First-principles data

H2KOSc (space group P4/mmm)
functional: DFT (r2SCAN)
static dielectric constant: 15.2

HOSc (space group I4_1md)
functional: DFT (r2SCAN)
static dielectric constant: 9.0

Na2O20PSi2Sr2Ti4V (space group C2)
functional: DFT (r2SCAN)
static dielectric constant: 48.5

Al2Be7S10 (space group C2)
functional: DFT (r2SCAN)
static dielectric constant: 7.5

F2O6WZr2 (space group Cmm2)
functional: r²SCAN+rVV10
static dielectric constant: 20.3

ErSc3O6 (space group Ibca)
functional: DFT (PBEsol)
static dielectric constant: 16.8

FO2V (space group Cc)
functional: r²SCAN+rVV10
static dielectric constant: 34.6

Lu6O12W (space group R-3)
functional: DFT (r2SCAN)
static dielectric constant: 23.8

B2BaO4 (space group C2)
functional: r²SCAN+rVV10
static dielectric constant: 6.6
experiment: B2BaO4 (β, R3c): static permittivity = 8.1 (single crystal, along c, unclamped (constant stress))

S2SeSn3 (space group Pnma)
functional: DFT (r2SCAN)
static dielectric constant: 23.9

Y2O2Se (space group I4/mmm)
functional: DFT (r2SCAN)
static dielectric constant: 36.0

zircon-type O4ScV
functional: r²SCAN+rVV10
static dielectric constant: 16.9